First-principles data

| Compound | Symmetry | Theory | Mean electron mass [m_e] |
|---|---|---|---|
| BaZrGeO5 | C2/c | r²SCAN | 0.56 |